{"formula": "tetragonal LaIr2In2", "sg": "I4/mmm", "xc": "PET-MAD-S 1.6 (machine-learned potential)", "V/N [Å^3/atom]": 22.0}